Relaxed structures from a DFT study of these cases:
- H2 adsorbed on amorphous TiO2 with 4.1 OH per nm², carrying the product of O-H* + Ru(cymene)(chd) → O-Ru(cymene)(chd·H)*
- the reaction Ru(cymene)(chd·H)* + H2 → RuH(cymene)* + chd·H2 on amorphous TiO2 with 4.1 OH per nm², carrying the product of O-H* + Ru(cymene)(chd) → O-Ru(cymene)(chd·H)*
- the reaction Ru(cymene)(chd·H)* + H2 → RuH(cymene)(chd·H)* + H* (with that H on an atom that held the fragment, and then RuC16H24 leaves to the gas) on amorphous TiO2 with 4.1 OH per nm², carrying the product of O-H* + Ru(cymene)(chd) → O-Ru(cymene)(chd·H)*
- the reaction Ru(cymene)(chd·H)* + H2 → Ru(chd·H)(H2)* + cymene (with the co-reactant's H-H bond parted) on amorphous TiO2 with 4.1 OH per nm², carrying the product of O-H* + Ru(cymene)(chd) → O-Ru(cymene)(chd·H)*

They can include metastable forms and reference structures, such as a clean host or a free molecule. Learned potentials proposed many of the starting structures, and made any amorphous part.

A slab (C16H30O75RuTi36), relaxed in r2SCAN+rVV10 with the first 47 atoms held:
158
Lattice="13 0 0 -6.5 11.2583 0 0 0 30" pbc="T T F"
O 7.145 3.862 6
O -3.152 5.491 6.403
O 4.19 3.112 6.476
O 3.922 0.177 6.751
Ti 8.773 4.061 6.781
O -2.293 8.465 6.923
O 9.6 2.466 7.042
Ti 5.65 3.967 7.07
Ti -2.344 6.75 7.476
Ti 3.905 1.723 7.724
O 5.365 5.664 7.66
Ti -2.189 10.043 7.885
O -0.652 6.258 7.987
Ti 9.406 1.253 8.396
O 8.118 4.448 8.43
O 4.618 8.38 8.356
O 4.009 11.092 8.418
O 5.609 2.754 8.466
O 7.615 0.843 8.588
O 2.293 1.978 8.579
O -0.467 9.516 8.633
O -3.709 9.711 8.83
Ti 5.281 6.845 9.042
O 4.681 0.531 9.054
O -3.212 6.684 9.059
O 7.301 7.459 9.077
O 1.489 4.777 9.332
O 6.505 10.214 9.358
Ti 4.756 9.804 9.48
Ti 6.247 1.338 9.596
Ti 8.244 5.801 9.605
Ti 0.102 5.889 9.558
Ti -5.104 9.102 9.731
O 9.808 2.031 9.946
O 3.756 6.204 9.909
Ti 1.299 1.832 10.098
Ti 0.307 9.35 10.187
O 2.165 9.78 10.227
O -0.526 1.768 10.281
O 6.402 5.481 10.282
O 0.693 7.411 10.531
Ti 2.87 4.807 10.566
O -1.097 5.112 10.661
O 4.293 3.589 10.766
O 5.373 8.192 10.752
O -0.17 11.157 10.923
O 1.778 0.325 10.963
O 6.785 2.58 11.071
Ti 10.987 1.417 11.193
O 8.9 5.037 11.155
O 1.806 3.084 11.339
O -1.373 8.975 11.321
O 4.394 10.719 11.269
Ti 5.808 4.259 11.447
O -4.417 8.725 11.434
Ti -2.455 4.947 11.834
Ti 2.666 10.123 11.958
O 10.707 3.05 12.142
O 1.965 5.509 12.104
O 8.79 0.715 12.161
Ti 1.51 7.302 12.301
Ti -2.863 8.57 12.318
O 4.687 5.594 12.375
Ti 5.074 7.507 12.358
O 3.137 8.125 12.365
O 0.947 9.338 12.43
O -2.441 6.763 12.529
Ti 2.156 0.111 12.732
Ti 7.466 1.836 12.667
Ti -0.749 10.393 12.675
O -2.719 10.583 12.738
O 6.807 6.983 12.992
O 11.931 1.186 13.084
Ti 1.872 3.432 13.206
O 6.339 3.911 13.325
O 5.483 8.996 13.438
O 6.269 0.761 13.456
O 2.167 1.679 13.58
O -5.563 10.358 13.627
O -2.239 4.731 13.786
O 0.485 6.89 13.837
Ti -1.454 2.997 13.875
O 0.257 3.69 13.945
H 0.219 5.961 13.932
Ti 5.425 10.813 13.92
Ti 7.337 8.374 13.976
O 3.515 10.491 14.025
O 8.378 2.595 14.132
O -3.758 8.198 14.064
O -1.088 9.306 14.101
O 3.253 4.053 14.233
Ti 4.79 4.961 14.201
Ti -2.921 6.424 14.428
O 4.41 6.701 14.693
H 7.12 0.33 14.971
Ti 7.499 4.15 15.06
O 8.521 5.611 15.052
O 10.787 2.398 15.373
Ti -0.311 8.26 15.4
O 1.528 8.797 15.365
O -1.643 6.824 15.525
O 7.879 0.3 15.584
H 3.364 1.189 15.605
Ti 2.744 10.021 15.648
H 4.957 0.425 15.743
O 5.878 4.636 15.703
O 6.768 8.157 15.68
O 5.807 11.129 15.668
Ti 9.064 1.85 15.793
H 4.794 2.182 15.85
C 4.325 1.234 16.117
H -3.133 10.214 16.105
H 6.288 10.422 16.125
Ti 5.071 7.579 16.156
O 8.177 3.181 16.547
O 4.054 9.006 16.486
O 9.835 0.361 16.849
H -4.085 8.073 16.824
H 10.807 0.356 16.869
O -0.731 8.938 16.905
C -3.32 10.075 17.163
H 5.456 5.661 17.481
H 0.066 6.753 17.517
C 4.184 1.141 17.63
O 5.123 6.556 17.65
C -3.821 8.812 17.566
H 1.158 9.633 17.843
H 6.264 0.675 17.971
H 3.478 1.916 17.956
H 5.895 2.407 17.97
H 2.322 7.5 18.071
C -2.898 11.073 18.072
C 5.536 1.427 18.285
C 0.314 6.847 18.578
Ru -1.851 9.138 18.571
H 8.788 6.402 18.669
H 7.177 4.217 18.797
C 1.55 7.721 18.812
H 0.54 5.825 18.903
C -3.955 8.505 18.943
C 1.267 9.225 18.852
H 6.781 4.588 19.306
H 2.12 9.74 19.306
H 5.489 1.42 19.375
H 7.405 7.22 19.384
C 8.498 7.184 19.371
C -0.879 7.331 19.374
C -3.003 10.732 19.458
H -1.584 6.564 19.686
C 0.031 9.529 19.673
H 1.966 7.442 19.786
C -3.581 9.505 19.879
H 3.844 0.173 20.209
C -0.72 8.458 20.228
H 0.038 10.466 20.222
H 8.842 6.909 20.369
H -3.637 9.282 20.939
H -1.267 8.561 21.158

A slab (C16H28O75RuTi36), relaxed in r2SCAN+rVV10 with the first 47 atoms held:
156
Lattice="13 0 0 -6.5 11.2583 0 0 0 30" pbc="T T F"
O 7.145 3.862 6
O -3.152 5.491 6.403
O 4.19 3.112 6.476
O 3.922 0.177 6.751
Ti 8.773 4.061 6.781
O -2.293 8.465 6.923
O 9.6 2.466 7.042
Ti 5.65 3.967 7.07
Ti -2.344 6.75 7.476
Ti 3.905 1.723 7.724
O 5.365 5.664 7.66
Ti -2.189 10.043 7.885
O -0.652 6.258 7.987
Ti 9.406 1.253 8.396
O 8.118 4.448 8.43
O 4.618 8.38 8.356
O 4.009 11.092 8.418
O 5.609 2.754 8.466
O 7.615 0.843 8.588
O 2.293 1.978 8.579
O -0.467 9.516 8.633
O -3.709 9.711 8.83
Ti 5.281 6.845 9.042
O 4.681 0.531 9.054
O -3.212 6.684 9.059
O 7.301 7.459 9.077
O 1.489 4.777 9.332
O 6.505 10.214 9.358
Ti 4.756 9.804 9.48
Ti 6.247 1.338 9.596
Ti 8.244 5.801 9.605
Ti 0.102 5.889 9.558
Ti -5.104 9.102 9.731
O 9.808 2.031 9.946
O 3.756 6.204 9.909
Ti 1.299 1.832 10.098
Ti 0.307 9.35 10.187
O 2.165 9.78 10.227
O -0.526 1.768 10.281
O 6.402 5.481 10.282
O 0.693 7.411 10.531
Ti 2.87 4.807 10.566
O -1.097 5.112 10.661
O 4.293 3.589 10.766
O 5.373 8.192 10.752
O -0.17 11.157 10.923
O 1.778 0.325 10.963
O 6.784 2.575 11.074
Ti 10.987 1.419 11.194
O 8.904 5.042 11.157
O 1.809 3.076 11.349
O -1.38 8.983 11.294
O 4.39 10.723 11.271
Ti 5.808 4.258 11.444
O -4.406 8.732 11.432
Ti -2.45 4.95 11.835
Ti 2.664 10.12 11.959
O 10.711 3.051 12.147
O 1.963 5.512 12.103
O 8.779 0.715 12.166
Ti 1.5 7.295 12.307
Ti -2.845 8.574 12.323
O 4.675 5.589 12.362
Ti 5.056 7.505 12.353
O 3.128 8.129 12.363
O 0.941 9.349 12.434
O -2.427 6.765 12.523
Ti 2.146 0.1 12.731
Ti 7.457 1.833 12.673
Ti -0.75 10.398 12.66
O -2.723 10.602 12.726
O 6.785 6.965 12.992
O 11.934 1.179 13.085
Ti 1.89 3.402 13.216
O 6.333 3.909 13.322
O 5.474 8.989 13.434
O 6.254 0.754 13.471
O 2.187 1.656 13.608
O -5.571 10.343 13.629
O -2.196 4.743 13.786
O 0.49 6.909 13.847
Ti -1.438 2.996 13.873
Ti 5.42 10.804 13.918
O 0.281 3.667 13.959
H 0.24 5.978 13.965
Ti 7.323 8.353 13.974
O -1.155 9.229 14.015
O 3.506 10.484 14.025
O 8.385 2.613 14.115
O -3.775 8.177 14.052
O 3.271 4.034 14.239
Ti 4.789 4.973 14.187
Ti -2.896 6.425 14.426
O 4.366 6.708 14.667
H 7.102 0.359 14.973
Ti 7.502 4.168 15.047
O 8.548 5.611 15.03
O 10.795 2.413 15.371
Ti -0.381 8.32 15.421
O 1.46 8.841 15.422
O 7.878 0.337 15.566
O -1.651 6.844 15.567
H -3.198 10.532 15.599
O 5.895 4.707 15.682
O 6.738 8.122 15.672
Ti 2.722 10.036 15.651
O 5.813 11.129 15.666
Ti 9.064 1.871 15.779
H 3.641 1.568 15.921
Ti 5.033 7.571 16.139
H 6.328 10.446 16.123
H 1.219 1.866 16.377
H -3.836 8.293 16.419
O 8.165 3.195 16.531
H 2.088 3.401 16.543
O 4.026 9.005 16.473
C -3.492 10.424 16.639
O 9.848 0.374 16.82
H 10.821 0.362 16.821
O -0.876 9.134 16.831
C 3.314 1.665 16.962
C 1.968 2.402 16.965
C -3.848 9.121 17.107
H 4.478 3.443 17.294
C 3.092 0.274 17.492
H 5.434 5.675 17.485
O 5.062 6.557 17.643
H 0.911 10.215 17.61
H 5.344 1.953 17.68
C 4.373 2.449 17.73
H 1.589 2.505 17.986
H 0.002 7.42 18.205
H 8.758 6.758 18.267
Ru -2.111 9.804 18.312
C -4.176 8.887 18.452
H 2.179 8.411 18.665
C 0.972 10.211 18.7
H 4.102 2.576 18.781
C 2.919 0.001 18.887
H 7.271 7.488 18.866
C 8.363 7.543 18.912
H 1.762 10.919 18.969
C 0.157 7.836 19.203
C 1.331 8.819 19.222
C -4.001 9.977 19.349
C -0.333 10.704 19.287
H 6.088 0.514 19.463
H 3.067 0.794 19.611
C -1.109 8.483 19.726
H 0.394 6.984 19.85
H 8.667 7.347 19.94
C -1.071 9.846 20.143
H -1.798 7.824 20.249
H 1.656 8.927 20.262
H -4.144 9.816 20.412
H -1.691 10.226 20.95

A slab (C16H30O75RuTi36), relaxed in r2SCAN+rVV10 with the first 47 atoms held:
158
Lattice="13 0 0 -6.5 11.2583 0 0 0 30" pbc="T T F"
O 7.145 3.862 6
O -3.152 5.491 6.403
O 4.19 3.112 6.476
O 3.922 0.177 6.751
Ti 8.773 4.061 6.781
O -2.293 8.465 6.923
O 9.6 2.466 7.042
Ti 5.65 3.967 7.07
Ti -2.344 6.75 7.476
Ti 3.905 1.723 7.724
O 5.365 5.664 7.66
Ti -2.189 10.043 7.885
O -0.652 6.258 7.987
Ti 9.406 1.253 8.396
O 8.118 4.448 8.43
O 4.618 8.38 8.356
O 4.009 11.092 8.418
O 5.609 2.754 8.466
O 7.615 0.843 8.588
O 2.293 1.978 8.579
O -0.467 9.516 8.633
O -3.709 9.711 8.83
Ti 5.281 6.845 9.042
O 4.681 0.531 9.054
O -3.212 6.684 9.059
O 7.301 7.459 9.077
O 1.489 4.777 9.332
O 6.505 10.214 9.358
Ti 4.756 9.804 9.48
Ti 6.247 1.338 9.596
Ti 8.244 5.801 9.605
Ti 0.102 5.889 9.558
Ti -5.104 9.102 9.731
O 9.808 2.031 9.946
O 3.756 6.204 9.909
Ti 1.299 1.832 10.098
Ti 0.307 9.35 10.187
O 2.165 9.78 10.227
O -0.526 1.768 10.281
O 6.402 5.481 10.282
O 0.693 7.411 10.531
Ti 2.87 4.807 10.566
O -1.097 5.112 10.661
O 4.293 3.589 10.766
O 5.373 8.192 10.752
O -0.17 11.157 10.923
O 1.778 0.325 10.963
O 6.786 2.58 11.072
Ti 10.987 1.417 11.193
O 8.903 5.04 11.156
O 1.807 3.079 11.346
O -1.372 8.978 11.316
O 4.393 10.72 11.268
Ti 5.808 4.259 11.445
O -4.417 8.725 11.434
Ti -2.45 4.945 11.833
Ti 2.666 10.122 11.959
O 10.711 3.047 12.146
O 1.963 5.51 12.104
O 8.789 0.715 12.164
Ti 1.507 7.299 12.305
Ti -2.859 8.569 12.316
O 4.678 5.595 12.363
Ti 5.064 7.508 12.356
O 3.134 8.128 12.362
O 0.948 9.345 12.436
O -2.429 6.763 12.521
Ti 2.154 0.101 12.732
Ti 7.463 1.834 12.667
Ti -0.746 10.391 12.676
O -2.722 10.581 12.738
O 6.795 6.969 12.995
O 11.935 1.179 13.085
Ti 1.89 3.411 13.214
O 6.331 3.914 13.324
O 5.488 8.995 13.432
O 6.26 0.762 13.46
O 2.203 1.663 13.593
O -5.561 10.351 13.638
O -2.196 4.739 13.781
O 0.496 6.915 13.848
Ti -1.439 2.992 13.874
Ti 5.426 10.807 13.923
O 0.28 3.658 13.963
H 0.239 5.985 13.961
Ti 7.333 8.359 13.976
O 3.513 10.481 14.025
O 8.382 2.614 14.115
O -3.759 8.185 14.055
O -1.104 9.287 14.085
O 3.264 4.051 14.238
Ti 4.788 4.981 14.188
Ti -2.891 6.422 14.421
O 4.377 6.719 14.668
H 7.112 0.35 14.957
Ti 7.499 4.171 15.044
O 8.552 5.609 15.033
H 4.131 1.169 15.39
O 10.786 2.413 15.37
Ti -0.349 8.297 15.441
O 1.492 8.823 15.442
O -1.635 6.828 15.548
O 7.884 0.324 15.556
O 5.896 4.717 15.685
O 6.755 8.125 15.673
Ti 2.738 10.033 15.655
O 5.814 11.141 15.669
Ti 9.057 1.868 15.778
H -3.197 10.408 15.858
Ti 5.05 7.571 16.144
H 6.313 10.454 16.136
H 1.75 1.729 16.209
H 4.878 2.517 16.235
C 4.54 1.486 16.352
O 8.154 3.191 16.531
H -3.853 8.128 16.503
O 4.057 9.016 16.472
H 5.401 0.858 16.593
O 9.841 0.376 16.829
H 10.814 0.372 16.837
H 2.457 3.218 16.844
O -0.835 9.029 16.898
C -3.477 10.229 16.89
C 2.219 2.18 17.087
C -3.83 8.894 17.261
C 3.495 1.416 17.462
H 5.403 5.667 17.509
O 5.063 6.564 17.652
H 0.92 10.168 17.667
C 3.144 0.001 17.836
H 1.493 2.173 17.902
H 0.193 7.271 18.095
H 8.833 6.434 18.227
H 3.922 1.88 18.359
H 6.373 3.614 18.362
H 2.328 8.362 18.537
Ru -2.049 9.512 18.462
C -4.104 8.542 18.59
C 1.02 10.08 18.751
H 5.921 3.82 18.917
H 7.367 7.103 18.941
C 8.46 7.16 18.951
C 0.37 7.626 19.113
H 1.775 10.813 19.053
C 1.482 8.678 19.153
C -3.525 10.877 19.204
C -0.29 10.442 19.418
C -3.912 9.556 19.571
H 6.069 0.232 19.666
H 0.692 6.746 19.682
C -0.905 8.15 19.739
H 8.805 6.879 19.946
H 3.148 0.357 19.981
H -1.527 7.414 20.244
H 1.845 8.733 20.185
C -0.931 9.481 20.247
H -4.02 9.305 20.621
H -1.536 9.765 21.102

A slab (C16H30O75RuTi36), relaxed in r2SCAN+rVV10 with the first 47 atoms held:
158
Lattice="13 0 0 -6.5 11.2583 0 0 0 30" pbc="T T F"
O 7.145 3.862 6
O -3.152 5.491 6.403
O 4.19 3.112 6.476
O 3.922 0.177 6.751
Ti 8.773 4.061 6.781
O -2.293 8.465 6.923
O 9.6 2.466 7.042
Ti 5.65 3.967 7.07
Ti -2.344 6.75 7.476
Ti 3.905 1.723 7.724
O 5.365 5.664 7.66
Ti -2.189 10.043 7.885
O -0.652 6.258 7.987
Ti 9.406 1.253 8.396
O 8.118 4.448 8.43
O 4.618 8.38 8.356
O 4.009 11.092 8.418
O 5.609 2.754 8.466
O 7.615 0.843 8.588
O 2.293 1.978 8.579
O -0.467 9.516 8.633
O -3.709 9.711 8.83
Ti 5.281 6.845 9.042
O 4.681 0.531 9.054
O -3.212 6.684 9.059
O 7.301 7.459 9.077
O 1.489 4.777 9.332
O 6.505 10.214 9.358
Ti 4.756 9.804 9.48
Ti 6.247 1.338 9.596
Ti 8.244 5.801 9.605
Ti 0.102 5.889 9.558
Ti -5.104 9.102 9.731
O 9.808 2.031 9.946
O 3.756 6.204 9.909
Ti 1.299 1.832 10.098
Ti 0.307 9.35 10.187
O 2.165 9.78 10.227
O -0.526 1.768 10.281
O 6.402 5.481 10.282
O 0.693 7.411 10.531
Ti 2.87 4.807 10.566
O -1.097 5.112 10.661
O 4.293 3.589 10.766
O 5.373 8.192 10.752
O -0.17 11.157 10.923
O 1.778 0.325 10.963
O 6.788 2.582 11.071
Ti 10.986 1.418 11.194
O 8.904 5.043 11.157
O 1.808 3.078 11.346
O -1.373 8.979 11.314
O 4.395 10.719 11.268
Ti 5.807 4.26 11.447
O -4.414 8.723 11.433
Ti -2.449 4.95 11.836
Ti 2.669 10.119 11.958
O 10.712 3.051 12.145
O 1.961 5.51 12.106
O 8.8 0.718 12.161
Ti 1.503 7.298 12.308
Ti -2.858 8.572 12.319
O 4.674 5.593 12.365
Ti 5.062 7.507 12.354
O 3.132 8.128 12.363
O 0.948 9.348 12.437
O -2.428 6.766 12.527
Ti 2.153 0.108 12.733
Ti 7.475 1.837 12.661
Ti -0.744 10.391 12.669
O -2.723 10.585 12.736
O 6.791 6.968 12.995
O 11.929 1.179 13.086
Ti 1.888 3.416 13.214
O 6.328 3.917 13.327
O 6.275 0.759 13.447
O 5.487 8.996 13.425
O 2.201 1.668 13.599
O -5.562 10.353 13.635
O -2.199 4.742 13.786
Ti -1.441 2.995 13.874
O 0.495 6.931 13.854
Ti 5.421 10.806 13.922
O 0.278 3.661 13.962
H 0.241 6.002 13.977
Ti 7.329 8.359 13.974
O 3.509 10.472 14.026
O 8.387 2.622 14.112
O -3.764 8.184 14.058
O -1.115 9.287 14.078
O 3.258 4.054 14.248
Ti 4.785 4.982 14.193
Ti -2.896 6.425 14.427
O 4.375 6.72 14.671
H 7.113 0.36 14.951
Ti 7.494 4.171 15.046
O 8.546 5.611 15.034
H 4.605 0.452 15.398
O 10.791 2.413 15.372
O 7.888 0.334 15.544
H 4.731 2.206 15.508
Ti -0.379 8.324 15.464
O 1.464 8.838 15.483
O -1.643 6.839 15.559
O 5.888 4.708 15.689
O 6.744 8.129 15.669
Ti 2.732 10.034 15.66
H -3.344 10.173 15.699
O 5.812 11.134 15.669
Ti 9.061 1.872 15.775
C 4.597 1.294 16.091
H 6.312 10.443 16.13
H 2.482 1.556 16.169
Ti 5.044 7.57 16.15
O 8.156 3.191 16.531
O 4.046 9.012 16.477
H -3.924 7.985 16.655
O 9.84 0.374 16.826
H 10.813 0.365 16.835
H 5.445 1.175 16.772
C -3.605 10.131 16.751
C 3.293 1.37 16.885
O -0.901 9.092 16.891
H 3.524 3.462 17.311
C -3.913 8.85 17.299
C 2.984 0.037 17.533
H 5.421 5.67 17.52
H 0.815 10.321 17.617
O 5.068 6.563 17.656
C 3.337 2.538 17.862
H 0.142 7.467 18.244
H 2.4 2.66 18.409
Ru -2.155 9.67 18.399
H 6.779 3.929 18.522
H 4.15 2.419 18.583
H 8.829 6.55 18.629
H 2.244 8.625 18.654
C -4.181 8.688 18.668
C 0.896 10.325 18.706
C -3.66 11.104 18.943
H 1.633 11.095 18.958
H 6.404 4.224 19.095
H 7.324 7.27 19.195
C 8.414 7.364 19.224
C 0.289 7.894 19.239
C 1.378 8.969 19.226
C -0.43 10.711 19.321
H 5.909 0.514 19.492
C -4.025 9.838 19.49
H 2.986 0.68 19.617
C -1.011 8.438 19.797
H 0.612 7.065 19.878
C -1.072 9.803 20.204
H 8.736 7.247 20.259
H -1.628 7.73 20.346
H 1.716 9.111 20.258
H -4.136 9.738 20.564
H -1.698 10.139 21.024

A slab (C16H28O75RuTi36), relaxed in r2SCAN+rVV10 with the first 47 atoms held:
156
Lattice="13 0 0 -6.5 11.2583 0 0 0 30" pbc="T T F"
O 7.145 3.862 6
O -3.152 5.491 6.403
O 4.19 3.112 6.476
O 3.922 0.177 6.751
Ti 8.773 4.061 6.781
O -2.293 8.465 6.923
O 9.6 2.466 7.042
Ti 5.65 3.967 7.07
Ti -2.344 6.75 7.476
Ti 3.905 1.723 7.724
O 5.365 5.664 7.66
Ti -2.189 10.043 7.885
O -0.652 6.258 7.987
Ti 9.406 1.253 8.396
O 8.118 4.448 8.43
O 4.618 8.38 8.356
O 4.009 11.092 8.418
O 5.609 2.754 8.466
O 7.615 0.843 8.588
O 2.293 1.978 8.579
O -0.467 9.516 8.633
O -3.709 9.711 8.83
Ti 5.281 6.845 9.042
O 4.681 0.531 9.054
O -3.212 6.684 9.059
O 7.301 7.459 9.077
O 1.489 4.777 9.332
O 6.505 10.214 9.358
Ti 4.756 9.804 9.48
Ti 6.247 1.338 9.596
Ti 8.244 5.801 9.605
Ti 0.102 5.889 9.558
Ti -5.104 9.102 9.731
O 9.808 2.031 9.946
O 3.756 6.204 9.909
Ti 1.299 1.832 10.098
Ti 0.307 9.35 10.187
O 2.165 9.78 10.227
O -0.526 1.768 10.281
O 6.402 5.481 10.282
O 0.693 7.411 10.531
Ti 2.87 4.807 10.566
O -1.097 5.112 10.661
O 4.293 3.589 10.766
O 5.373 8.192 10.752
O -0.17 11.157 10.923
O 1.778 0.325 10.963
O 6.785 2.579 11.073
Ti 10.987 1.417 11.192
O 8.902 5.039 11.155
O 1.807 3.079 11.345
O -1.373 8.978 11.315
O 4.393 10.72 11.269
Ti 5.808 4.259 11.445
O -4.415 8.727 11.434
Ti -2.451 4.945 11.833
Ti 2.666 10.122 11.959
O 10.71 3.047 12.145
O 1.963 5.51 12.104
O 8.788 0.715 12.165
Ti 1.507 7.298 12.305
Ti -2.857 8.57 12.318
O 4.679 5.594 12.364
Ti 5.065 7.508 12.356
O 3.134 8.128 12.363
O 0.947 9.345 12.436
O -2.431 6.762 12.521
Ti 2.154 0.103 12.731
Ti 7.463 1.834 12.668
Ti -0.746 10.392 12.675
O -2.721 10.584 12.736
O 6.796 6.971 12.994
O 11.934 1.179 13.084
Ti 1.888 3.414 13.213
O 6.331 3.914 13.325
O 5.487 8.996 13.43
O 6.261 0.76 13.462
O 2.201 1.665 13.591
O -5.562 10.353 13.637
O -2.203 4.737 13.781
O 0.496 6.913 13.848
Ti -1.44 2.992 13.874
Ti 5.424 10.808 13.923
O 0.278 3.662 13.961
H 0.238 5.984 13.96
Ti 7.334 8.362 13.974
O 3.512 10.481 14.026
O 8.382 2.613 14.118
O -3.76 8.185 14.057
O -1.11 9.281 14.079
O 3.262 4.053 14.238
Ti 4.788 4.978 14.189
Ti -2.896 6.42 14.421
O 4.383 6.718 14.669
H 7.112 0.351 14.96
Ti 7.499 4.167 15.05
O 8.547 5.609 15.035
H 4.107 1.12 15.375
O 10.788 2.41 15.37
Ti -0.353 8.295 15.437
O 1.487 8.825 15.439
O -1.637 6.824 15.546
O 7.883 0.325 15.56
O 5.89 4.702 15.689
O 6.755 8.134 15.671
Ti 2.735 10.033 15.655
O 5.813 11.139 15.669
Ti 9.06 1.868 15.781
H -3.217 10.369 15.86
Ti 5.051 7.577 16.142
H 6.318 10.453 16.132
H 1.723 1.68 16.196
H 4.848 2.482 16.202
C 4.515 1.451 16.332
O 8.162 3.192 16.533
H -3.861 8.09 16.522
O 4.051 9.015 16.477
H 5.38 0.83 16.579
O 9.841 0.374 16.831
H 10.814 0.367 16.839
H 2.426 3.179 16.811
O -0.84 9.025 16.895
C -3.492 10.195 16.894
C 2.193 2.143 17.067
C -3.836 8.861 17.274
C 3.473 1.387 17.446
H 5.414 5.661 17.455
O 5.079 6.553 17.639
H 0.913 10.164 17.665
C -3.37 11.232 17.832
H 1.47 2.141 17.885
H 0.197 7.264 18.085
H 3.9 1.861 18.338
H 8.85 6.407 18.259
H 2.328 8.361 18.53
Ru -2.054 9.494 18.463
C -4.102 8.516 18.608
C 1.014 10.074 18.749
H 7.381 7.07 18.974
C 8.473 7.134 18.979
C 0.374 7.616 19.105
C 1.482 8.672 19.147
H 1.767 10.809 19.052
C -3.532 10.858 19.204
C -0.296 10.429 19.419
C -3.913 9.538 19.581
H 6.059 0.218 19.671
H 0.7 6.736 19.67
C -0.902 8.134 19.734
H 3.141 0.343 19.975
H 8.824 6.862 19.975
H -1.521 7.395 20.239
H 1.845 8.727 20.18
C -0.932 9.464 20.247
H -4.016 9.294 20.633
H -1.536 9.743 21.104

A slab (C6H16O75RuTi36), relaxed in r2SCAN+rVV10 with the first 47 atoms held:
134
Lattice="13 0 0 -6.5 11.2583 0 0 0 30" pbc="T T F"
O 7.145 3.862 6
O -3.152 5.491 6.403
O 4.19 3.112 6.476
O 3.922 0.177 6.751
Ti 8.773 4.061 6.781
O -2.293 8.465 6.923
O 9.6 2.466 7.042
Ti 5.65 3.967 7.07
Ti -2.344 6.75 7.476
Ti 3.905 1.723 7.724
O 5.365 5.664 7.66
Ti -2.189 10.043 7.885
O -0.652 6.258 7.987
Ti 9.406 1.253 8.396
O 8.118 4.448 8.43
O 4.618 8.38 8.356
O 4.009 11.092 8.418
O 5.609 2.754 8.466
O 7.615 0.843 8.588
O 2.293 1.978 8.579
O -0.467 9.516 8.633
O -3.709 9.711 8.83
Ti 5.281 6.845 9.042
O 4.681 0.531 9.054
O -3.212 6.684 9.059
O 7.301 7.459 9.077
O 1.489 4.777 9.332
O 6.505 10.214 9.358
Ti 4.756 9.804 9.48
Ti 6.247 1.338 9.596
Ti 8.244 5.801 9.605
Ti 0.102 5.889 9.558
Ti -5.104 9.102 9.731
O 9.808 2.031 9.946
O 3.756 6.204 9.909
Ti 1.299 1.832 10.098
Ti 0.307 9.35 10.187
O 2.165 9.78 10.227
O -0.526 1.768 10.281
O 6.402 5.481 10.282
O 0.693 7.411 10.531
Ti 2.87 4.807 10.566
O -1.097 5.112 10.661
O 4.293 3.589 10.766
O 5.373 8.192 10.752
O -0.17 11.157 10.923
O 1.778 0.325 10.963
O 6.789 2.583 11.063
Ti 10.988 1.423 11.195
O 8.904 5.047 11.157
O 1.807 3.081 11.341
O -1.346 8.956 11.344
O 4.4 10.723 11.271
Ti 5.807 4.257 11.443
O -4.429 8.705 11.421
Ti -2.454 4.948 11.839
Ti 2.671 10.13 11.954
O 10.701 3.057 12.147
O 1.969 5.511 12.098
O 8.791 0.713 12.154
Ti 1.533 7.306 12.291
Ti -2.872 8.557 12.284
O 4.697 5.598 12.375
Ti 5.089 7.509 12.362
O 3.15 8.13 12.361
O 0.96 9.335 12.44
O -2.434 6.756 12.55
Ti 2.184 0.112 12.731
Ti 7.456 1.827 12.658
Ti -0.735 10.381 12.707
O -2.707 10.538 12.738
O 6.821 6.998 12.976
O 11.939 1.201 13.077
Ti 1.88 3.417 13.211
O 6.322 3.886 13.318
O 5.496 9 13.449
O 6.259 0.766 13.458
O 2.213 1.672 13.588
O -5.55 10.365 13.604
O -2.232 4.746 13.798
Ti -1.451 3.012 13.878
O 0.266 3.686 13.947
O 0.561 6.895 13.869
Ti 5.449 10.827 13.907
H 0.279 5.97 13.96
O -3.738 8.203 14.024
Ti 7.348 8.384 13.971
O 3.538 10.513 14.025
O 8.378 2.576 14.121
O 3.236 4.077 14.237
Ti 4.781 4.967 14.202
O -1.007 9.374 14.199
Ti -2.952 6.439 14.438
O 4.431 6.715 14.687
O 8.476 5.583 14.902
H 7.132 0.315 15.012
Ti 7.47 4.122 15.023
O 10.797 2.42 15.38
Ti -0.192 8.251 15.398
O 1.591 8.829 15.405
O -1.529 6.765 15.481
O 7.907 0.308 15.601
O 5.834 11.161 15.648
O 5.869 4.633 15.69
O 6.813 8.148 15.677
Ti 2.813 10.06 15.665
Ti 9.072 1.869 15.791
H 6.31 10.464 16.123
Ti 5.109 7.586 16.151
H -3.769 7.476 16.418
O 8.194 3.211 16.528
O 4.123 9.04 16.478
O 9.87 0.392 16.856
H 10.841 0.406 16.885
O -0.64 8.595 17.029
H -3.113 8.933 17.003
Ru -2.439 7.565 17.23
H 5.446 5.649 17.475
O 5.16 6.561 17.635
H 8.745 5.44 17.711
H -1.421 5.434 18.029
C 9.503 6.03 18.213
H 8.159 7.706 18.622
C -2.272 5.313 18.734
H 10.546 4.234 18.752
C -3.852 7.291 18.771
C -2.765 8.053 19.278
H -2.949 9.091 19.531
H -0.675 7.593 19.555
C -1.638 7.365 20.028
C -1.851 5.855 20.099
H -0.944 5.356 20.446
H -2.645 5.632 20.817
H -1.578 7.786 21.038
